DFT results

RPBE on rescaled r²SCAN geometries run on hexagonal ZrB2 (P6/mmm), C(i) diffusion, C kicks out B and takes its lattice site en route (remark: not checked against measurements) finished: classical (001) in-plane migration barrier (no ZPE) = 1.19 eV, diffusion barrier in the (001) plane with r2SCAN zero-point correction = 1.14 eV
RPBE on rescaled r²SCAN geometries run on hexagonal Ta2AlC (P6_3/mmc), N(i) diffusion (remark: not checked against measurements) finished: classical (001) in-plane migration barrier (no ZPE) = 2.51 eV, diffusion barrier in the (001) plane with r2SCAN zero-point correction = 2.48 eV
r²SCAN+rVV10 on rescaled r²SCAN geometries run on hexagonal TaSi2 (P6_222), O(i) diffusion (remark: not checked against measurements; reaching this path from the most stable site may cost more; by separate channels that join only at a higher energy) finished: classical (001) in-plane migration barrier (no ZPE) = 0.48 eV, diffusion barrier in the (001) plane with r2SCAN zero-point correction = 0.47 eV
r²SCAN+rVV10 on rescaled r²SCAN geometries run on Ru (P63/mmc), Ar migration by the interstitial mechanism (remark: not checked against measurements; the small cell strains the interstitial, raising its energy; the small cell strains the saddle, raising its energy) finished: classical (001) in-plane migration barrier (no ZPE) = 0.92 eV, diffusion barrier in the (001) plane with r2SCAN zero-point correction = 0.90 eV
RPBE on rescaled r²SCAN geometries run on hexagonal Ti2AlN (P6_3/mmc), Cl(i) diffusion (remark: not checked against measurements) finished: classical (001) in-plane migration barrier (no ZPE) = 1.34 eV, diffusion barrier in the (001) plane with r2SCAN zero-point correction = 1.32 eV